I/Ge(100), coverage 7.8 I nm⁻², adsorbed on the clean p(2×2) buckled-dimer reconstruction, removal of one surface atom as GeI2(g), 1.28 nm² surface cell
functional: HSE06//r²SCAN+rVV10
remark: not checked against measurements; a rebuilt layer, which a real surface needn't reach; an upper bound
lowest removal energy found among the sites, with any ligands supplied by the surface: 0.29 eV

reaction Ru(cymene)(chd)* → Ru(cyclo[C(CH(CH2)(CH3))CHCHC(CH3)CHCH])(chd)* + H* on Ru(10-15) precovered with 11.8 H per nm², 1.69 nm² cell, chd: 1,3-cyclohexadiene, cymene: p-cymene
functional: RPBE//rev-vdW-DF2
remark: the barrier may be far too high, as the path may not begin at the reactant's lowest pose
saddle-point energy with respect to the gaseous reactant: 1.76 eV
difference in gas-referenced transition-state energy between the covered and clean surfaces (covered − clean): 2.80 eV

non-crystalline SiC hydrogenated to 42 at.% H (cell formula Si<sub>40</sub>C<sub>44</sub>H<sub>60</sub>), reaction Si-H + H2S → Si-SH + H2 of one molecule with one Si-H bond, lowest among the bonds of this kind examined
functional: rev-vdW-DF2 on r²SCAN+rVV10 geometries
remark: the same calculation in r2SCAN+rVV10 missed its lab check on reaction energies; the glass is a bond-switching model
net reaction energy (zero at infinitely separated molecule and glass, byproduct evolved as free gas, exothermic negative): -0.75 eV

H-transfer step from adsorbed WO(C<sub>2</sub>H<sub>5</sub>)Cl<sub>3</sub> to the W(110) surface, WO(C<sub>2</sub>H<sub>5</sub>)Cl<sub>3</sub>* → WO(C<sub>2</sub>H<sub>4</sub>)Cl<sub>3</sub>* + H*
functional: RPBE//rev-vdW-DF2
remark: this method puts whole depositions too far uphill
ΔE of reaction with adsorbates at infinite separation: -0.70 eV

gas-phase abstraction reaction between Al(N(CH<sub>3</sub>)<sub>2</sub>)3 and CH<sub>3</sub> producing Al(CH<sub>3</sub>NCH<sub>2</sub>)(N(CH<sub>3</sub>)<sub>2</sub>)2 plus CH<sub>4</sub>
functional: ωB97M-V//ωB97X-D3(BJ)
remark: this method missed its lab check on activation energies
enthalpy of the doublet transition state relative to the separated reactants at 298 K: 34.0 kJ mol⁻¹

α-quartz SiO<sub>2</sub>, pair made of Ge at the Si position and S at the O position, charge +1, spin 1/2, about C1 symmetry, nucleus: O with 2 Si at 1.58 to 1.63 Å, 3.0 Å from the atom with the most spin
functional: hybrid DFT (HSE06)
¹⁷O Fermi contact term: -2.50 MHz
¹⁷O dipolar hyperfine coupling T (A∥ = a<sub>iso</sub> + 2T): -5.63 MHz
oxygen-17 quadrupole coupling constant (QCC): -5.36 MHz
η: 0.33
atomic spin population (Voronoi partitioning): 0.031 electrons
s-projected spin magnetization within the atom's PAW sphere: 0.001 electrons

hydroxylated monoclinic HfO2(001), with 7.6 bridging OH per nm², surface Hf atom (bonded to 6 O, and to P of the adsorbate; 1.1 Å below the adsorbate-free surface's top heavy atom) beside intact adsorbed PH3, coverage 0.95 per nm²
functional: PBEsol ΔSCF on r²SCAN+rVV10 geometries
remark: its lab check passed, but had no case like this; its calibration, in a metal, may not carry over; less sure for a transition metal in a compound
E<sub>B</sub>(Hf 4f7/2) (adsorbate-free surface E<sub>vac</sub> = 0, calibrated to one experimental line): 20.99 eV

aqueous-phase Ge–O bond scission in the cluster model Ge(GeH<sub>3</sub>)<sub>2</sub>(OH)–OGeH<sub>3</sub> of native GeOx, etchant H<sub>3</sub>PO<sub>4</sub>, 3 additional explicit water molecules, 1 M etchant, associative mechanism
functional: LC-ωPBE-D3(BJ)/SMD//B3LYP-D4
remark: this method missed its lab check; the change with temperature is unreliable
log10 of the pseudo-first-order Eyring rate constant per bond in s⁻¹ at 80 °C and 1 mol/L etchant: 5.9
log10 of the pseudo-first-order Eyring rate constant per bond in s⁻¹ at 160 °C and 1 mol/L etchant: 5.2

monoclinic-phase (001) HfO<sub>2</sub> on top of a-SiO<sub>2</sub>, Hf atom (bonded to 5 O at 1.94 to 2.35 Å; 1.9 Å from the defect's centre; 1.3 Å into the monoclinic HfO2 from the interface) at an O vacancy (charge -1; spin moment 1 μB; 2.5 Å into the monoclinic HfO2 from the interface) in a stack
functional: hybrid DFT (HSE06)
remark: one small model of the interface
Hf IAO charge (ground state): 1.14 e

AlH(CH<sub>3</sub>)<sub>2</sub>* → Al(CH<sub>3</sub>)<sub>2</sub>* + H* on Al/Ni-terminated NiAl(110) with 2.4 Cp/nm² preadsorbed, surface cell area 1.64 nm²
functional: optB88-vdW//rev-vdW-DF2
remark: the same calculation in rev-vdW-DF2 missed its lab check on clean surfaces' barriers; the layer rearranges into a higher form than its reference, and a lower one may exist; the search may have missed a lower arrangement of the layer; the clean surface's cell may differ in width
difference in gas-referenced transition-state energy between the covered and clean surfaces (covered − clean): 0.09 eV

bond scission in HfBr<sub>2</sub>* yielding HfBr* + Br* on Si-terminated HfSi(210) (axes chosen so that b < c < a)
functional: optB88-vdW//rev-vdW-DF2
remark: the same calculation in rev-vdW-DF2 missed its lab check
transition-state energy relative to the adsorbed reactant: 1.08 eV

SiH(GeH<sub>3</sub>)(OH)-GeH<sub>3</sub> + HF<sub>2</sub>⁻ + NH<sub>4</sub>⁺ reaction (aqueous, Si-Ge cleavage, SiGe cluster model), with 3 extra water molecules treated explicitly, 1 mol L⁻¹ preassembled etchant, via an associative pathway
functional: LC-ωPBE-D3(BJ)/SMD//B3LYP-D4
remark: this method missed its lab check
free energy of the pre-reaction complex with respect to the isolated reactants at 25 °C: 20.1 kJ mol⁻¹
activation free energy from the separated reactants to the first transition state (Si–F bond formation) at 25 °C: 60.2 kJ mol⁻¹
Gibbs energy change from the separated reactants to the first intermediate (adduct) at 25 °C: 43.1 kJ mol⁻¹
Gibbs free energy of TS2 (Si–Ge bond cleavage) relative to the separated reactants at 25 °C: 74.0 kJ mol⁻¹
G<sub>rel</sub> of intermediate 2 after bond scission and attachment of a new group to the center (25 °C, reference: separated reactants): 62.2 kJ mol⁻¹
relative free energy of TS3 (3 H transfers, 25 °C, isolated reactants = 0): 60.8 kJ mol⁻¹

zinc-blende InP [F-43m], C on P's site next to C on P's site, charge +1, spin 1/2, about Cs symmetry, nucleus: In with 3 P at 2.56 to 2.63 Å and 1 In at 3.08 Å, 4.02 Å from the atom with the most spin
functional: hybrid DFT (HSE06)
remark: this charge is never the stable one
atomic spin population (Voronoi partitioning): 0.069 electrons
s-projected spin magnetization within the atom's PAW sphere: 0.018 electrons
p-orbital spin population in the atom's PAW sphere: 0.036 electrons
d-projected spin magnetization within the atom's PAW sphere: 0.011 electrons

hydroxylated h-La<sub>2</sub>O<sub>3</sub>(0001) with 10.0 OH nm⁻², O atom (bonded to H and C, and to La of the surface; donating an H bond to O) of intact adsorbed hexafluoroacetylacetone (enol), 0.83 nm⁻² coverage
functional: r²SCAN ΔSCF on r²SCAN+rVV10 geometries
remark: not checked against measurements; one of several forms of this termination; the surface is metastable, as it has a lower form; a bond of the surface opens
initial-state part of the O 1s shift (relative to O bonded to H and C in gaseous Hhfac): -3.02 eV

Mo_Ni at the NiAl(110)/α-quartz SiO<sub>2</sub>(0001) coincidence interface with O-terminated SiO<sub>2</sub>, solute in place of Ni, 1.7 Å away from the interface plane, areal density one solute per 1.74 nm², 15:8 cell matching, rotation angle 30°, SiO<sub>2</sub> in-plane strains of 2.9% and 0.8%
functional: DFT (r2SCAN)
remark: not checked against measurements; an idealized interface, with no sites tried inside the SiO2; the partner has distorted
E<sub>seg</sub> vs. substitutional solute in bulk NiAl (E<sub>seg</sub> < 0: segregation favored): -0.45 eV

wurtzite GaN [P63mc], Mn on Ga's site next to a vacancy of N, charge +2, spin 3/2, about Cs symmetry, nucleus: Ga with 4 N at 1.93 to 1.98 Å, 3.08 Å from the atom with the most spin, mean of 2 alike
functional: r²SCAN on HSE06 geometries
remark: may be spin-contaminated; the isotropic part lacks core polarization; in a test radical the isotropic part was over 25% off the all-electron value
A<sub>iso</sub>(⁶⁹Ga): 17.1 MHz
dipolar hyperfine coupling T(⁶⁹Ga) (A∥ = A<sub>iso</sub> + 2T): 1.43 MHz